The Be–C complex (Be_C–Cᵢ) in cubic diamond (carbon) (charge -1, spin 1/2, about C1 symmetry, nucleus: C with 4 C at 1.49 to 1.56 Å, 2.17 Å from the atom with the most spin) was studied in PBEsol on HSE06 geometries (remark: this charge is never the stable one), where its isotropic ¹³C hyperfine coupling a equals 38.0 MHz, its axial ¹³C hyperfine coupling b (A∥ = a + 2b) equals 3.75 MHz and its net spin on the atom (in its Voronoi cell) equals 0.033 electrons.
Cu on Si's site in 3C-SiC in F-43m (3C polytype, charge 0, spin 3/2, about Td symmetry, nucleus: C with 4 Si at 1.88 to 1.89 Å, 4.76 Å from the atom with the most spin, mean of 12 alike) was studied in DD-PBE0 on HSE06 geometries, where its isotropic ¹³C hyperfine coupling a equals 3.79 MHz, its axial ¹³C hyperfine coupling b (A∥ = a + 2b) equals 1.36 MHz and its net spin on the atom (in its Voronoi cell) equals 0.035 electrons.